Simulation summary

formula	case	functional	remark	total electron ionization cross section at 8 eV [Å²]	total electron ionization cross section at 10 eV [Å²]	total electron ionization cross section at 12 eV [Å²]	total electron ionization cross section at 15 eV [Å²]	total electron ionization cross section at 20 eV [Å²]	total electron ionization cross section at 30 eV [Å²]
gaseous SnH2(iPr)	name: dihydrido(isopropyl)tin	binary-encounter-Bethe (BEB) theory on G0W0 levels//ωB97X-D3(BJ)	not checked against measurements	0.0171	0.414	1.17	2.99	6.51	11.1
gaseous Mn(iPr-amd)2	name: bis(N,N'-diisopropylacetamidinato)manganese	binary-encounter-Bethe (BEB) theory on G0W0 levels//ωB97X-D3(BJ)	not checked against measurements	0.308	1.42	3.26	9.22	22.4	41.2
gaseous LuBr2	name: lutetium dibromide	binary-encounter-Bethe (BEB) theory on G0W0 levels//ωB97X-D3(BJ)	not checked against measurements	0.0986	0.384	1.33	3.82	7.04	10.7
gaseous Hf(NHMe)(NMe2)3	name: tris(dimethylamido)(methylamido)hafnium	binary-encounter-Bethe (BEB) theory on Hartree-Fock orbitals with an ωB97M-V threshold	not checked against measurements	0.100	0.808	2.06	4.77	11.5	21.8